Simulation summary

SiCl$_{3}$N(CH$_{3}$)$_{2}$ on Si-terminated tetragonal MoSi$_{2}$(112) by r²SCAN+rVV10//rev-vdW-DF2 (remark: the same calculation in rev-vdW-DF2 missed its lab check on binding energies) => ΔG$_{ads}$ (harmonic approximation, 200 °C, 10 Pa) 0.41 eV, ΔG$_{ads}$ (harmonic approximation, 300 °C, 10 Pa) 0.70 eV, ΔG$_{ads}$ (harmonic approximation, 400 °C, 10 Pa) 0.99 eV
pristine ruthenium (0001) substrate, surface Ru atom (bonded to 9 Ru, and to Mo of the adsorbate; level with the adsorbate-free surface's top heavy atom) beside the adsorbed product of the step MoCl4* → MoCl3* + Cl* (earlier: MoCl5 dissociates at its bond to Cl), adsorption density 0.99 nm⁻² by PBEsol ΔSCF on r²SCAN+rVV10 geometries (remark: its lab check passed, but had no case like this; the product may have lower forms) => E$_{B}$(Ru 3d5/2) (E$_{F}$ = 0, calibrated to one experimental line) 280.00 eV, Ru 3d5/2 core-level shift with respect to the substrate line 0.01 eV
ferroelectric orthorhombic hafnium oxide, $\mathrm{In_{i}}$ migration, path: the lowest for long-range travel along one line, charge +1 by r2SCAN meta-GGA (remark: a rival form or path lies close; not checked against measurements) => diffusion barrier at -1.5% volume change under isotropic (hydrostatic) strain 1.473 eV, diffusion barrier at +1.5% volume change under isotropic (hydrostatic) strain 1.266 eV, activation energy for migration under -2% biaxial strain in the (001) plane 1.881 eV, migration energy at -1% strain under uniaxial stress along [100] 1.533 eV, migration energy at +1% strain under uniaxial stress along [100] 1.193 eV
asymmetric 48.2° grain boundary (5 -7 1)/(-1 -1 1) (Σ15) in fcc Cu by RPBE (remark: not checked against measurements) => γ$_{GB}$ 0.7 J m-2
free-standing (100) slab of monoclinic (P21/c) Hf$_{0.5}$Zr$_{0.5}$O$_{2}$ with 6 cation layers, Hf/Zr/Hf/Zr plane sequence, 1 O replaced per side per 27 Å² cell, with 2 F for every O removed by r²SCAN+rVV10 (remark: not checked against measurements) => mean bond length of F bound to 1 cation (at the face with the higher vacuum level) 1.91 Å, mean Bader charge of F bound to 1 cation (at the face with the higher vacuum level) -0.69 e, mean M–(μ_2-F) bond distance on the face with the higher vacuum energy level 2.09 angstrom, average Bader charge of F bonded to 2 cations at the surface with the higher vacuum level -0.73 e, mean M–(μ_2-O) bond distance on the face with the higher vacuum energy level 1.95 angstrom, average Bader charge of O bonded to 2 cations at the surface with the higher vacuum level -1.17 e
silicon (Fd$\bar{3}$m), Si-site In at the (111) ESF, q = -1, with respect to the same defect in the bulk by HSE06 on r²SCAN geometries (VASP) (remark: not checked against measurements) => E$_{seg}$ (cubic stacking, 1.2 Å from the fault midplane) -0.028 eV, E$_{site}$ at d = 2.0 Å from the fault center (hexagonal layer) -0.065 eV, E$_{site}$ at d = 4.3 Å from the fault center (hexagonal layer) -0.069 eV
yttrium-doped wurtzite Al$_{0.67}$Sc$_{0.33}$N (2.08% of cation sites), σ = 0, monodomain, single SQS configuration, Al$_{31}$Sc$_{16}$YN$_{48}$ by HSE06 hybrid DFT (remark: the same calculation in r2SCAN+rVV10 missed its lab check) => d$_{33}$ 24.2 pm/V, d$_{31}$ -8.7 pm/V, d$_{15}$ -2.4 pm/V, d33,f piezo coefficient of a clamped thin film (c-axis direction) 12.65 pm/V
clean (111) surface of platinum, reaction [C5H6O2]H* + HfCl4 → [C5H6O2]HfCl3* + HCl at a full inhibitor layer of acetylacetone (enol) (bound by Hacac → C5H7O2* + ½ H2; 2.4 per nm²), 1.67 nm² surface unit cell, gas-phase pressure of 10 Pa by transition-state theory on r²SCAN+rVV10 (remark: not checked against measurements; with estimated vibrations) => Arrhenius activation energy for reaction from the adsorbed state (250 °C) 0.78 eV, log10(A / s⁻¹) for the reaction from the adsorbed state at 250 °C 13.1, lg(k/s⁻¹) for the reaction starting from the adsorbed state, 250 °C 5.6, log10 of the reaction probability per impingement at T = 250 °C -0.7
the gas-phase dissociative ionization e⁻ + SiHClI2 → SiHClI + I⁺ + 2 e⁻ by PBE0-D3(BJ)//ωB97X-D3(BJ) (remark: not checked against measurements) => thermodynamic threshold (T = 0 K) 13.38 eV
gas-phase reaction La(OMe)3 + H2O → La(OH)(OMe)2 + MeOH by PBE0-D3(BJ) (remark: not checked against measurements) => reaction enthalpy at 298 K 7.5 kJ mol⁻¹, reaction entropy ΔS$_{r}$ (298 K, 1 bar) 18 J/(mol K)
cubic gallium phosphide, vanadium substituting for Ga, charge-neutral, N↑ − N↓ = 2 by r²SCAN + T-matrix and Boltzmann transport (remark: this method missed its lab check; leaves out scattering by the defect's spin or reorientation) => defect concentration for a 10% reduction in lattice thermal conductivity at 300 K 1.6e+19 cm^-3, defect concentration for a 50% reduction in lattice thermal conductivity at 300 K 2.2e+20 cm^-3
an extra In atom in organosilicate glass (SiCOH) with one methyl group to each Si, Fermi level at mid-gap by HSE06 on r²SCAN geometries (remark: not checked against measurements; the glass is a bond-switching model) => thermodynamically stable charge state 1 e